When gaseous CFClI⁺ (cation of: chlorofluoroiodomethyl radical) is calculated with ωB97M-V//ωB97X-D3(BJ), the ground-state 2S + 1 value is 1.

We ran ωB97M-V//ωB97X-D3(BJ) on gaseous Mo(PF3)⁺ (cation of: (trifluorophosphine)molybdenum) and found that its ground-state 2S + 1 value is 6.

We ran ωB97M-V//ωB97X-D3(BJ) on gaseous Mo(O)Me (name: methyloxomolybdenum) and found that its ground-state 2S + 1 value is 4.

When gaseous Co(tBu-dad)⁻ (anion of: (1,4-di-tert-butyl-1,4-diazabutadiene)cobalt) is calculated with ωB97M-V//ωB97X-D3(BJ) (remark: a ground state's spin is unsure), the ground-state 2S + 1 value is 5.

We ran ωB97M-V//PBE0-D3(BJ) on gaseous Cu(MeCp) and found that its spin multiplicity of the lowest-energy spin state is 1.

We ran ωB97M-V//ωB97X-D3(BJ) on gaseous SiH2(NEtMe)⁺ (cation of: (ethylmethylamido)dihydridosilicon) and found that its ground-state 2S + 1 value is 1.

We ran ωB97M-V//ωB97X-D3(BJ) on gaseous CuCp(OH)⁺ (cation of: (cyclopentadienyl)(hydroxo)copper) and found that its ground-state 2S + 1 value is 3.

When gaseous Ir(acac)(C2H4)⁻ (anion of: (acetylacetonato)(ethylene)iridium) is calculated with ωB97M-V//ωB97X-D3(BJ), the ground-state 2S + 1 value is 2.

When gaseous MnO (name: manganese monoxide) is calculated with ωB97M-V//ωB97X-D3(BJ), the ground-state 2S + 1 value is 6.

We ran ωB97M-V//ωB97X-D3(BJ) on gaseous PdOBr⁺ (cation of: bromooxopalladium) (remark: a ground state's spin is unsure; spin-contaminated) and found that its ground-state 2S + 1 value is 3.

We ran ωB97M-V//ωB97X-D3(BJ) on gaseous Mo(CO)3(NH3) (name: amminetricarbonylmolybdenum) and found that its ground-state 2S + 1 value is 1.

We ran ωB97M-V//PBE0-D3(BJ) on gaseous NbI and found that its spin multiplicity of the lowest-energy spin state is 5.

When gaseous MoHF2 (name: difluorohydridomolybdenum) is calculated with ωB97M-V//ωB97X-D3(BJ), the ground-state 2S + 1 value is 4.

We ran ωB97M-V//ωB97X-D3(BJ) on gaseous MoCpH(CO)2⁻ (anion of: dicarbonyl(cyclopentadienyl)hydridomolybdenum) and found that its ground-state 2S + 1 value is 2.

We ran ωB97M-V//ωB97X-D3(BJ) on gaseous CuF(OH)⁺ (cation of: fluoro(hydroxo)copper) (remark: a ground state's spin is unsure) and found that its ground-state 2S + 1 value is 3.

We ran ωB97M-V//PBE0-D3(BJ) on gaseous ReBr6 (remark: spin-orbit coupling is treated only roughly) and found that its spin multiplicity of the lowest-energy spin state is 2.

We ran ωB97M-V//ωB97X-D3(BJ) on gaseous Hf(SH)⁻ (rearranged, anion of: (sulfanyl)hafnium) and found that its ground-state 2S + 1 value is 1.

We ran ωB97M-V//ωB97X-D3(BJ) on gaseous RuO(OH)⁺ (cation of: hydroxooxoruthenium) and found that its ground-state 2S + 1 value is 1.

When gaseous Ru(allyl)Cl(CO)⁺ (cation of: (allyl)(carbonyl)chlororuthenium) is calculated with ωB97M-V//ωB97X-D3(BJ), the ground-state 2S + 1 value is 2.

When gaseous HO2⁺ (cation of: hydroperoxyl radical) is calculated with ωB97M-V//ωB97X-D3(BJ), the ground-state 2S + 1 value is 3.

When gaseous Co(CH3N(CH2)CH2CH2N(CH3)CH3)Cl2 is calculated with ωB97M-V//ωB97X-D3(BJ) (remark: spin-contaminated), the 2S + 1 of the lowest-energy spin state is 3.

We ran ωB97M-V//ωB97X-D3(BJ) on gaseous Br and found that its 2S + 1 of the lowest-energy spin state is 2.

When gaseous InH(NEtMe)⁻ (anion of: (ethylmethylamido)hydridoindium) is calculated with ωB97M-V//ωB97X-D3(BJ), the ground-state 2S + 1 value is 1.

When gaseous SiO(OH)⁺ (cation of: hydroxooxosilicon) is calculated with ωB97M-V//ωB97X-D3(BJ), the ground-state 2S + 1 value is 1.